crystal	case	method	remark	result
the reaction CH3CH2OH* → CH3CH2O* + H* on Ir(111) precovered with 1.9 hfac per nm²	1.61 nm² cell, hfac: hexafluoroacetylacetonate	harmonic transition-state theory on optB88-vdW//rev-vdW-DF2	the same calculation in rev-vdW-DF2 missed its lab check on clean surfaces' barriers; any barrier to entering the layer is left out	base-10 logarithm of the reaction probability per incident gas molecule at 300 °C, if not blocked by the layer -1.7
the reaction Mo(CH2CHCH2)Cp(CO)2* → Mo(CH2CHCH2)(CO)2* + (Cp)* on Mo(321) precovered with 6.6 CO per nm²	1.67 nm² cell	harmonic transition-state theory on RPBE//rev-vdW-DF2	the barrier may be far too high, as the path may not begin at the reactant's lowest pose; the path may rise further; any barrier to entering the layer is left out; only an estimate, as no saddle converged; may be too fast, as any rise to the separated fragments isn't counted	base-10 logarithm of the reaction probability per incident gas molecule at 300 °C, if not blocked by the layer -29.2
HCOOH* → HCOO* + H* on Ru(0001) with 1.3 chd per nm²	1.59 nm² cell, chd: 1,3-cyclohexadiene	harmonic transition-state theory on RPBE//rev-vdW-DF2	the search may have missed a lower arrangement of the layer; any barrier to entering the layer is left out	base-10 logarithm of the reaction probability per incident gas molecule at 300 °C, if not blocked by the layer -4.6
Si2H6* → SiH3SiH2* + H* on Ni/Si-terminated NiSi(111) with 1.9 EtCp/nm² preadsorbed	in-plane cell area 1.54 nm²	harmonic transition-state theory on optB88-vdW//rev-vdW-DF2	the same calculation in rev-vdW-DF2 missed its lab check on clean surfaces' barriers; any barrier to entering the layer is left out	base-10 logarithm of the reaction probability per incident gas molecule at 300 °C, if not blocked by the layer -0.7
RhCl(CO)2* → RhCl(CO)* + CO* reaction on Si-precovered (12.6 Si/nm²), Si-terminated RhSi(011) of MnP type with axes b < a < c	in-plane cell area 1.58 nm²	harmonic transition-state theory on RPBE//rev-vdW-DF2	the search may have missed a lower arrangement of the layer; only an estimate, as no saddle converged; may be too fast, as any rise to the separated fragments isn't counted	log10 of the probability of reaction per surface impingement from the gas at 300 °C 0.0
elementary step Rh(acac)(CO)2* → Rh(CH3C(O)CHC(CH2)O)(CO)2* + H* on Al-precovered Rh(111) (11.4 Al/nm²)	1.57 nm² cell, acac: acetylacetonate	harmonic transition-state theory on optB88-vdW//rev-vdW-DF2	the same calculation in rev-vdW-DF2 missed its lab check on clean surfaces' barriers; the layer has a lower arrangement that the search missed; the surface itself rearranges; the search may have missed a lower arrangement of the layer; may be too fast, as any rise to the separated fragments isn't counted; further bonds break past the saddle	log10 of the probability of reaction per surface impingement from the gas at 300 °C 0.0
SiCl2F2(ads) → SiCl2F(ads) + F(ads) over F-precovered (12.3 per nm²) Ru/Si-terminated RuSi(110) of the CsCl type	in-plane cell area 0.97 nm²	harmonic transition-state theory on rev-vdW-DF2	this method missed its lab check on clean surfaces' barriers; the layer has a lower arrangement that the search missed; the surface itself rearranges; counts from the reactant's rearranged layer; may include a further rebuilding of the surface; only an estimate, as no saddle converged	base-10 logarithm of the reaction probability per incident gas molecule at 300 °C, if not blocked by the layer -21.5
SiH4(a) → SiH3(a) + H(a) on Si-terminated t-MoSi2(112) predosed to a coverage of 8.1 Cl atoms/nm²	in-plane cell area 1.24 nm²	harmonic transition-state theory on r2SCAN+rVV10//rev-vdW-DF2	the same calculation in rev-vdW-DF2 missed its lab check on clean surfaces' barriers; the layer has a lower arrangement that the search missed; the surface itself rearranges; the layer rearranges into a higher form than its reference, and a lower one may exist; may include a further rebuilding of the surface; a lower path, on which other bonds change too, may exist	base-10 logarithm of the reaction probability per incident gas molecule at 300 °C, if not blocked by the layer -11.3
the reaction Si2Cl6* → SiCl2SiCl3* + Cl* on Si-terminated C54-TiSi2(111) precovered with 8.8 Br per nm²	1.36 nm² cell	harmonic transition-state theory on rev-vdW-DF2	this method missed its lab check on clean surfaces' barriers; the layer has a lower arrangement that the search missed; the barrier may be too high, as the path starts above the reactants' lowest state; the surface itself rearranges; counts from the reactant's rearranged layer; the top may be too high, as its layer is in a higher form than the reactant's; the search may have missed a lower arrangement of the layer; may include a further rebuilding of the surface; the layer is metastable; the barrier may be too low, as DFT didn't follow the whole path; may be too fast, as any rise to the separated fragments isn't counted	base-10 logarithm of the reaction probability per incident gas molecule at 300 °C, if not blocked by the layer -27.6
reaction Ru(chd)(CO)3* → Ru(chd)(CO)2* + CO* on Al-terminated RuAl(100) precovered with 22.3 Ru per nm²	1.61 nm² cell, chd: 1,3-cyclohexadiene	harmonic transition-state theory on optB88-vdW//rev-vdW-DF2	the same calculation in rev-vdW-DF2 missed its lab check on clean surfaces' barriers; the barrier may be too high, as the path starts above the reactants' lowest state; the search may have missed a lower arrangement of the layer; may be too fast, as any rise to the separated fragments isn't counted	log10 of the probability of reaction per surface impingement from the gas at 300 °C 0.0
Br transfer to the surface (TaBr5* → TaBr4* + Br*) on the Si-terminated TaSi2(10-12) slab with a preadsorbed Cl layer of 7.9 atoms nm⁻²	in-plane cell area 1.53 nm²	harmonic transition-state theory on r2SCAN+rVV10//rev-vdW-DF2	the same calculation in rev-vdW-DF2 missed its lab check on clean surfaces' barriers; the surface itself rearranges; counts from the reactant's rearranged layer; the top may be too high, as its layer is in a higher form than the reactant's; may include a further rebuilding of the surface; may be too fast, as any rise to the separated fragments isn't counted	base-10 logarithm of the reaction probability per incident gas molecule at 300 °C, if not blocked by the layer -11.7
reaction Ni(iPr-amd)2* → Ni(iPr-amd)* + iPr-amd* on Al/Ni-terminated NiAl(110) precovered with 1.8 CH3CH(CH2)CH3 per nm²	1.64 nm² cell, iPr-amd: N,N'-diisopropylacetamidinate	harmonic transition-state theory on RPBE//rev-vdW-DF2	the barrier may be far too high, as the path may not begin at the reactant's lowest pose; the surface itself rearranges; the layer rearranges into a higher form than its reference, and a lower one may exist; any barrier to entering the layer is left out; may be too fast, as any rise to the separated fragments isn't counted	base-10 logarithm of the reaction probability per incident gas molecule at 300 °C, if not blocked by the layer -44.3
reaction Co(tmeda)Cl2* → Co(tmeda)Cl* + Cl* on Si-terminated CoSi2(111) precovered with 5.4 CH3 per nm²	1.49 nm² cell, tmeda: tetramethylethylenediamine	harmonic transition-state theory on optB88-vdW//rev-vdW-DF2	the same calculation in rev-vdW-DF2 missed its lab check on clean surfaces' barriers; the surface itself rearranges; the barrier may be too low, as DFT didn't follow the whole path; any barrier to entering the layer is left out; may be too fast, as any rise to the separated fragments isn't counted	base-10 logarithm of the reaction probability per incident gas molecule at 300 °C, if not blocked by the layer 0.0
Al(C2H5)3* → Al(C2H5)2* + C2H5* on the (111) face of Al3Sc, Al/Sc-terminated, with 6.9 Br nm⁻² preadsorbed	in-plane cell area 1.16 nm²	harmonic transition-state theory on RPBE//rev-vdW-DF2	may be too fast, as any rise to the separated fragments isn't counted	base-10 logarithm of the reaction probability per incident gas molecule at 300 °C, if not blocked by the layer -19.0
cleavage of SiH3CH3* into SiH2CH3* and H* on the (100) face of Co/Si-terminated CoSi predosed with 0.6 iPr-dad per square nanometre	1.56 nm² cell, iPr-dad: 1,4-diisopropyl-1,4-diazabutadiene	harmonic transition-state theory on r2SCAN+rVV10//rev-vdW-DF2	the same calculation in rev-vdW-DF2 missed its lab check on clean surfaces' barriers; the slab's lower magnetic state isn't used	base-10 logarithm of the reaction probability per incident gas molecule at 300 °C, if not blocked by the layer 0.0